{"compound": "strontium aluminum tungsten oxide (Sr₃Al₂WO₉)", "space_group": "P3̄m1", "method": "r²SCAN", "per-axis rms displacement of Sr atoms from equilibrium at 298 K [Å]": 0.073, "per-axis rms displacement of Al atoms from equilibrium at 298 K [Å]": 0.060, "per-axis rms displacement of W atoms from equilibrium at 298 K [Å]": 0.049, "per-axis rms displacement of O atoms from equilibrium at 298 K [Å]": 0.076}
{"compound": "barium magnesium rhodium oxide (Ba₃MgRhO₆)", "space_group": "R3̄c", "method": "r²SCAN", "per-axis rms displacement of Ba atoms from equilibrium at 298 K [Å]": 0.080, "per-axis rms displacement of Mg atoms from equilibrium at 298 K [Å]": 0.084, "per-axis rms displacement of Rh atoms from equilibrium at 298 K [Å]": 0.061, "per-axis rms displacement of O atoms from equilibrium at 298 K [Å]": 0.088}
{"compound": "SrPO3F", "space_group": "P21/c", "method": "r²SCAN", "per-axis rms displacement of Sr atoms from equilibrium at 298 K [Å]": 0.090, "per-axis rms displacement of P atoms from equilibrium at 298 K [Å]": 0.081, "per-axis rms displacement of O atoms from equilibrium at 298 K [Å]": 0.111, "per-axis rms displacement of F atoms from equilibrium at 298 K [Å]": 0.118}
{"compound": "CrON", "space_group": "C2/m", "method": "r²SCAN", "per-axis rms displacement of Cr atoms from equilibrium at 298 K [Å]": 0.049, "per-axis rms displacement of O atoms from equilibrium at 298 K [Å]": 0.062, "per-axis rms displacement of N atoms from equilibrium at 298 K [Å]": 0.056}
{"compound": "lanthanum vanadium oxide (La₅V₂O₁₂)", "space_group": "C2", "method": "r2SCAN+U", "per-axis rms displacement of La atoms from equilibrium at 298 K [Å]": 0.071, "per-axis rms displacement of V atoms from equilibrium at 298 K [Å]": 0.074, "per-axis rms displacement of O atoms from equilibrium at 298 K [Å]": 0.089}
{"compound": "barium zirconium oxide (BaZr₂O₅)", "space_group": "C2/m", "method": "r²SCAN", "per-axis rms displacement of Ba atoms from equilibrium at 298 K [Å]": 0.115, "per-axis rms displacement of Zr atoms from equilibrium at 298 K [Å]": 0.068, "per-axis rms displacement of O atoms from equilibrium at 298 K [Å]": 0.101}
{"compound": "rubidium iron selenide (RbFeSe₂)", "space_group": "C2/c", "method": "r2SCAN+rVV10", "per-axis rms displacement of Rb atoms from equilibrium at 298 K [Å]": 0.158, "per-axis rms displacement of Fe atoms from equilibrium at 298 K [Å]": 0.124, "per-axis rms displacement of Se atoms from equilibrium at 298 K [Å]": 0.140}
{"compound": "indium(II) sulfide (InS)", "space_group": "P6₃/mmc", "method": "r2SCAN+rVV10", "per-axis rms displacement of In atoms from equilibrium at 298 K [Å]": 0.117, "per-axis rms displacement of S atoms from equilibrium at 298 K [Å]": 0.114}
{"compound": "beta-manganese monoselenide", "method": "r²SCAN", "per-axis rms displacement of Mn atoms from equilibrium at 298 K [Å]": 0.131, "per-axis rms displacement of Se atoms from equilibrium at 298 K [Å]": 0.122}
{"compound": "wolfram (W)", "space_group": "Im3̄m", "method": "r²SCAN", "per-axis rms displacement of W atoms from equilibrium at 298 K [Å]": 0.045}
{"compound": "β-V₃S", "method": "r²SCAN", "per-axis rms displacement of V atoms from equilibrium at 298 K [Å]": 0.064, "per-axis rms displacement of S atoms from equilibrium at 298 K [Å]": 0.068}
{"compound": "In4GeS3", "space_group": "I4/mmm", "method": "r²SCAN", "per-axis rms displacement of In atoms from equilibrium at 298 K [Å]": 0.108, "per-axis rms displacement of Ge atoms from equilibrium at 298 K [Å]": 0.100, "per-axis rms displacement of S atoms from equilibrium at 298 K [Å]": 0.104}
{"compound": "perovskite HoVO₃", "method": "r2SCAN+U", "per-axis rms displacement of Ho atoms from equilibrium at 298 K [Å]": 0.065, "per-axis rms displacement of V atoms from equilibrium at 298 K [Å]": 0.056, "per-axis rms displacement of O atoms from equilibrium at 298 K [Å]": 0.073}
{"compound": "B2 YIn", "space_group": "Pm-3m", "method": "r²SCAN", "per-axis rms displacement of Y atoms from equilibrium at 298 K [Å]": 0.109, "per-axis rms displacement of In atoms from equilibrium at 298 K [Å]": 0.120}
{"compound": "LaOS", "space_group": "Cmce", "method": "r²SCAN", "per-axis rms displacement of La atoms from equilibrium at 298 K [Å]": 0.073, "per-axis rms displacement of O atoms from equilibrium at 298 K [Å]": 0.086, "per-axis rms displacement of S atoms from equilibrium at 298 K [Å]": 0.099}
{"compound": "sodium protactinium tin sulfide (Na₃PaSn₂S₆)", "space_group": "C2/m", "method": "r²SCAN", "per-axis rms displacement of Na atoms from equilibrium at 298 K [Å]": 0.158, "per-axis rms displacement of Pa atoms from equilibrium at 298 K [Å]": 0.089, "per-axis rms displacement of Sn atoms from equilibrium at 298 K [Å]": 0.145, "per-axis rms displacement of S atoms from equilibrium at 298 K [Å]": 0.120}
{"compound": "V5S8", "space_group": "C2/m", "method": "r²SCAN", "per-axis rms displacement of V atoms from equilibrium at 298 K [Å]": 0.077, "per-axis rms displacement of S atoms from equilibrium at 298 K [Å]": 0.077}
{"compound": "barium dysprosium zinc oxide (Ba₅Dy₈Zn₄O₂₁)", "space_group": "I4/m", "method": "r²SCAN", "per-axis rms displacement of Ba atoms from equilibrium at 298 K [Å]": 0.084, "per-axis rms displacement of Dy atoms from equilibrium at 298 K [Å]": 0.062, "per-axis rms displacement of Zn atoms from equilibrium at 298 K [Å]": 0.073, "per-axis rms displacement of O atoms from equilibrium at 298 K [Å]": 0.084}
{"compound": "SrGa₂Si₂O₈ feldspar", "method": "r²SCAN", "per-axis rms displacement of Sr atoms from equilibrium at 298 K [Å]": 0.116, "per-axis rms displacement of Ga atoms from equilibrium at 298 K [Å]": 0.084, "per-axis rms displacement of Si atoms from equilibrium at 298 K [Å]": 0.083, "per-axis rms displacement of O atoms from equilibrium at 298 K [Å]": 0.114}
{"compound": "Au3AsS3", "space_group": "R3c", "method": "r²SCAN", "per-axis rms displacement of Au atoms from equilibrium at 298 K [Å]": 0.150, "per-axis rms displacement of As atoms from equilibrium at 298 K [Å]": 0.128, "per-axis rms displacement of S atoms from equilibrium at 298 K [Å]": 0.136}
{"compound": "lanthanum cobalt aluminum sulfide (La₃CoAlS₇)", "space_group": "P6₃", "method": "r²SCAN", "per-axis rms displacement of La atoms from equilibrium at 298 K [Å]": 0.094, "per-axis rms displacement of Co atoms from equilibrium at 298 K [Å]": 0.111, "per-axis rms displacement of Al atoms from equilibrium at 298 K [Å]": 0.092, "per-axis rms displacement of S atoms from equilibrium at 298 K [Å]": 0.097}
{"compound": "AgPN₂", "space_group": "I4̄2d", "method": "r²SCAN", "per-axis rms displacement of Ag atoms from equilibrium at 298 K [Å]": 0.092, "per-axis rms displacement of P atoms from equilibrium at 298 K [Å]": 0.054, "per-axis rms displacement of N atoms from equilibrium at 298 K [Å]": 0.070}
{"compound": "Mg2ZnBi2", "space_group": "Ibam", "method": "r2SCAN+rVV10", "per-axis rms displacement of Mg atoms from equilibrium at 298 K [Å]": 0.150, "per-axis rms displacement of Zn atoms from equilibrium at 298 K [Å]": 0.146, "per-axis rms displacement of Bi atoms from equilibrium at 298 K [Å]": 0.129}
{"compound": "Ba2MgB6O12", "space_group": "R-3", "method": "r²SCAN", "per-axis rms displacement of Ba atoms from equilibrium at 298 K [Å]": 0.091, "per-axis rms displacement of Mg atoms from equilibrium at 298 K [Å]": 0.086, "per-axis rms displacement of B atoms from equilibrium at 298 K [Å]": 0.088, "per-axis rms displacement of O atoms from equilibrium at 298 K [Å]": 0.103}
{"compound": "lead sulfocyanate (Pb(SCN)₂)", "space_group": "C2/c", "method": "r2SCAN+rVV10", "per-axis rms displacement of Pb atoms from equilibrium at 298 K [Å]": 0.140, "per-axis rms displacement of C atoms from equilibrium at 298 K [Å]": 0.136, "per-axis rms displacement of N atoms from equilibrium at 298 K [Å]": 0.152, "per-axis rms displacement of S atoms from equilibrium at 298 K [Å]": 0.171}
{"compound": "CeFeGe3", "space_group": "I4mm", "method": "r²SCAN", "per-axis rms displacement of Ce atoms from equilibrium at 298 K [Å]": 0.083, "per-axis rms displacement of Fe atoms from equilibrium at 298 K [Å]": 0.071, "per-axis rms displacement of Ge atoms from equilibrium at 298 K [Å]": 0.088}
{"compound": "SnGeSi₂", "space_group": "I4̄2d", "method": "r²SCAN", "per-axis rms displacement of Sn atoms from equilibrium at 298 K [Å]": 0.087, "per-axis rms displacement of Ge atoms from equilibrium at 298 K [Å]": 0.084, "per-axis rms displacement of Si atoms from equilibrium at 298 K [Å]": 0.087}
{"compound": "Mn2Al4Si5O18", "space_group": "Cccm", "method": "r2SCAN+U", "per-axis rms displacement of Mn atoms from equilibrium at 298 K [Å]": 0.084, "per-axis rms displacement of Al atoms from equilibrium at 298 K [Å]": 0.072, "per-axis rms displacement of Si atoms from equilibrium at 298 K [Å]": 0.067, "per-axis rms displacement of O atoms from equilibrium at 298 K [Å]": 0.095}
{"compound": "Zn₅TeSe₄", "space_group": "I4̄m2", "method": "r²SCAN", "per-axis rms displacement of Zn atoms from equilibrium at 298 K [Å]": 0.113, "per-axis rms displacement of Te atoms from equilibrium at 298 K [Å]": 0.099, "per-axis rms displacement of Se atoms from equilibrium at 298 K [Å]": 0.096}
{"compound": "Sc-Ga compound ScGa₂", "space_group": "Imma", "method": "r²SCAN", "per-axis rms displacement of Sc atoms from equilibrium at 298 K [Å]": 0.081, "per-axis rms displacement of Ga atoms from equilibrium at 298 K [Å]": 0.090}
{"compound": "barium gold scandium oxide (Ba₂AuScO₄)", "space_group": "P4/mmm", "method": "r²SCAN", "per-axis rms displacement of Ba atoms from equilibrium at 298 K [Å]": 0.089, "per-axis rms displacement of Au atoms from equilibrium at 298 K [Å]": 0.093, "per-axis rms displacement of Sc atoms from equilibrium at 298 K [Å]": 0.074, "per-axis rms displacement of O atoms from equilibrium at 298 K [Å]": 0.108}
{"compound": "BaAlSi₄O₃N₅", "space_group": "Cmc2₁", "method": "r²SCAN", "per-axis rms displacement of Ba atoms from equilibrium at 298 K [Å]": 0.110, "per-axis rms displacement of Al atoms from equilibrium at 298 K [Å]": 0.066, "per-axis rms displacement of Si atoms from equilibrium at 298 K [Å]": 0.057, "per-axis rms displacement of O atoms from equilibrium at 298 K [Å]": 0.091, "per-axis rms displacement of N atoms from equilibrium at 298 K [Å]": 0.078}